formula & symmetry & case & method & remark & result \\
\hline
Nb3InN & Cmcm & - & r²SCAN+SOC & - & density of states within about 0.2 eV of the Fermi level 0.654 states/eV per atom \\
1T-PdSe2 & P-3m1 & under +2.4% shear between [0001] and [1-100] & DFT-HSE06 & - & density of states within about 0.2 eV of the Fermi level 0.294 states/eV per atom; mean Fermi velocity 4.936 10⁵ m/s; energy relative to the unstrained cell 0.599 meV/atom; shear stress 0.469 GPa \\
Ni2Co3Fe & Cmmm & - & DFT-PBEsol & - & density of states within about 0.2 eV of the Fermi level 1.081 states/eV per atom; spin polarisation near the Fermi level -70.18 %; shear modulus (Hill average) 108.5 GPa; Young's modulus (Hill average) 281.3 GPa; largest spin moment on one atom 2.576 μB; Poisson's ratio (Hill average) 0.296 \\
ZrYBa2O6 & C2/m & (010) biaxial strain, ε = +1.5% & DFT-r2SCAN & - & density of states within about 0.2 eV of the Fermi level 0.991 states/eV per atom; energy relative to the unstrained cell 4.648 meV/atom; mean in-plane stress, positive in tension 3.318 GPa \\
InIr4Ca2Ge3 & P-4m2 & -3.6% axial strain along [001] at fixed cross-section & DFT-r2SCAN & doubtful & density of states within about 0.2 eV of the Fermi level 0.406 states/eV per atom; energy relative to the unstrained cell 15.98 meV/atom \\
fluorite-type Sn2Pt & - & +1.5% biaxial strain parallel to (111), zero out-of-plane strain & HISS+SOC & - & density of states within about 0.2 eV of the Fermi level 0.281 states/eV per atom; mean Fermi velocity 9.594 10⁵ m/s; energy relative to the unstrained cell 7.994 meV/atom; mean in-plane stress, positive in tension 3.663 GPa \\
SnPt6Ta & P4/mmm & - & r²SCAN+rVV10 & - & density of states within about 0.2 eV of the Fermi level 0.483 states/eV per atom \\
Ag2Cu3Rh & Amm2 & - & DFT-HSE06 & - & density of states within about 0.2 eV of the Fermi level 0.238 states/eV per atom \\
Pt4YCa3 & I4/mmm & - & DFT-r2SCAN & - & density of states within about 0.2 eV of the Fermi level 0.300 states/eV per atom \\
Al2Mn2Ba & I4/mmm & in the unit cell of BaMn2Sn2 & optB86b-vdW & - & density of states within about 0.2 eV of the Fermi level 1.497 states/eV per atom; largest spin moment on one atom 3.546 μB \\
Os3Mo & Pmmn & (100) biaxial strain, ε = -0.75% & DFT-PBEsol & - & density of states within about 0.2 eV of the Fermi level 0.769 states/eV per atom; energy relative to the unstrained cell 4.095 meV/atom; mean in-plane stress, positive in tension -6.289 GPa \\
Ni4ZrMg2Ge & P4/mmm & - & SOGGA & - & density of states within about 0.2 eV of the Fermi level 0.603 states/eV per atom \\